First-principles data

H interstitial near the Si(110) interface with SiO$_{2}$, 3.0 Å from interface 2 in a-SiO$_{2}$, bonded to 1 O for q = +1 and to 1 Si for q = -1 by HSE06 (remark: one site in one model; shallow levels aren't counted) -> stable charge across the gap of Si 1 e
O vacancy near the interface of HfO2/SiO2 on Si(001) (model 2), 2.8 Å on the a-SiO$_{2}$ side of interface 3, the second one between SiO$_{2}$ and HfO$_{2}$, site bonded to 2 Si atoms by TASK (remark: one site in one model; shallow levels aren't counted) -> stable charge across the gap of Si 0.00 e
an O vacancy with added H near the interface of Hf0.5Zr0.5O2/SiO2 on Si(001), 0.1 Å into the amorphous SiO2 from interface 2, the first interface of SiO2 with Hf0.5Zr0.5O2 by HSE06 (remark: one site in one model; shallow levels aren't counted) -> stable charge across the gap of Si 1 e